Computed values

| crystal | symmetry | case | theory | remark | result | experimental value |
|---|---|---|---|---|---|---|
| tetragonal Zn4Se3S | #121 | - | r²SCAN | - | clamped-ion permittivity ε_∞ computed with the r2SCAN functional 6.16 | - |
| monoclinic Sc4Te4Se (201) | #12 | - | r²SCAN | - | work function 4.00 eV | - |
| monoclinic Cu2CdGeSe3S | #8 | - | r²SCAN | - | theoretical electronic band gap 0.29 eV | - |
| C1b MnCoSb (210) | - | - | r²SCAN | - | surface energy σ 1.50 J/m² | - |
| monoclinic CsHf2I9 | #13 | Nb substituting for Hf | the study of a defect in HSE06 (on r²SCAN+rVV10's structures) | - | defect acceptor charge transition level (CTL) relative to E_V from the HSE06 hybrid functional 1.91 eV; HSE06 trap depth of the deepest defect level, relative to the nearest band edge 0.95 eV; impurity donor depth below the bottom of the conduction band with the HSE06 hybrid functional 2.02 eV | - |
| Cd(SH)Br | Pmn21 | - | r²SCAN+rVV10 | - | B_0 42 GPa | - |
| Ca2V2O7 | C2/m | - | HSE | - | net magnetization 0.00 μB/atom | - |
| tetragonal Ba2Mg3In5 | #115 | - | r²SCAN | - | B_0 38 GPa | - |
| MgB2C2 | Pnnm | (010) surface | r²SCAN+rVV10 | - | χ (semilocal DFT) 1.08 eV; VBM depth below vacuum (semi-local functional) 2.59 eV | - |
| GaOF | P41212 | (101) surface | r²SCAN | - | ionization energy 8.53 eV | - |
| strontianite (SrCO3) | Pnma | (201) surface | r²SCAN | - | surface energy σ 0.59 J/m² | - |
| trigonal Ag2MgTe2 | #164 | - | r²SCAN+rVV10 | - | calculated density 6.63 g/cc; formation energy with respect to competing phases 41 meV per atom; cohesive energy per atom 3.05 eV/atom | - |
| cubic Tm3Cu3Sb4 | #220 | - | G0W0@r²SCAN | 4f levels left out | theoretical difference between the direct and fundamental G0W0 band gaps without excitonic effects 0.04 eV | - |
| rhombohedral Bi2MgTe4 | #166 | - | r²SCAN+rVV10 | - | volume per atom 32.7 Å3/atom | - |
| triclinic Hg8Cd3VTe12 | #1 | - | HSE | - | theoretical electronic band gap 0.32 eV | - |
| monoclinic TaVSi4 | #3 | - | r²SCAN | - | net magnetization 0.00 μB/atom | - |
| tetragonal La3Mo2N6 | #139 | - | r²SCAN | - | calculated density 7.19 g/cc; formation energy with respect to competing phases 50 meV per atom; cohesive energy per atom 5.96 eV/atom; density of states at the Fermi level 0.38 per eV per atom | - |
| orthorhombic Pd2Te | #62 | Ne in an interstitial position | r²SCAN | with the framework broken | interstitial neon binding energy -1.41 eV | - |
| antiperovskite trisodium oxybromide | - | - | HSE | - | theoretical lowest direct bandgap 3.40 eV | - |
| La5GeS4 | I4/m | neutral S vacancy, S-rich | r²SCAN+rVV10 | - | E_f 5.46 eV | - |
| monoclinic Li2Cu4S3 | #12 | - | r²SCAN | - | volume per atom 15.3 Å3/atom | - |
| Zn8SnGe7Te8O48 | P312 | - | r²SCANh | - | theoretical band gap in the presence of spin-orbit coupling 3.72 eV; calculated density 6.28 g/cc; formation energy with respect to competing phases 21 meV per atom | - |
| tetragonal Hf2Zn (110) | #139 | - | r²SCAN | - | surface energy σ 2.02 J/m² | - |
| orthorhombic Li2Ba4Cd3As6 | #63 | - | r²SCAN | - | calculated density 5.50 g/cc; formation energy with respect to competing phases -17 meV per atom; cohesive energy per atom 3.14 eV/atom | - |
| double perovskite Ba2ScTaO6 | Fm-3m | (100) surface, atoms: as cut | r²SCAN | from the mean of two faces 2.3 eV apart | VBM depth below vacuum (semi-local functional) 4.66 eV; χ (semilocal DFT) 1.04 eV | - |
| tetragonal silver indium telluride (AgInTe2) | #115 | - | r²SCAN | - | clamped-ion permittivity ε_∞ computed with the r2SCAN functional 10.48 | AgInTe2 (I-42d): electronic permittivity = 6.48 (300 K, E perpendicular to [111]) |
| chalcopyrite AgGaSe2 | I-42d | - | r²SCAN | - | clamped-ion permittivity ε_∞ computed with the r2SCAN functional 7.77 | electronic permittivity = 6.8 (chalcopyrite) |
| orthorhombic ScTiGe4 (100) | #38 | - | r²SCAN+rVV10 | - | surface energy σ 1.38 J/m² | - |
| Mn3FeSi4 | R3 | (3-1-21) surface | r²SCAN | - | surface energy σ 1.89 J/m² | - |
| rhombohedral Tl4Nb4O13 | #160 | - | r²SCAN | - | volume per atom 14.4 Å3/atom | - |
| monoclinic Mg2HgSe3 | #9 | Na substituting for Hg | the study of a defect (r²SCAN+rVV10, along one configuration coordinate) | - | full width at half maximum of the defect emission at room temperature 0.41 eV; defect electron-phonon coupling strength (Huang-Rhys S) 23.0 | - |
| Hg2BeTe3 | Cmc21 | (010) surface | r²SCAN+rVV10 | - | surface energy σ 0.30 J/m² | - |